DFT results

According to DFT (PBEsol), MgIrP(100) (space group Pnma, orthorhombic) (t_film = 9.5 Å) has a work function φ of 4.5 eV.